Calculated properties

## S substituting for Co at the Σ3 (112)[1-10] symmetric tilt grain boundary in fluorite CoSi2, 0.96 solute atoms per nm²
r²SCAN results
remark: not checked against measurements
segregation energy from the same sort of site in bulk CoSi2 (negative if bound) (most stable site): -0.44 eV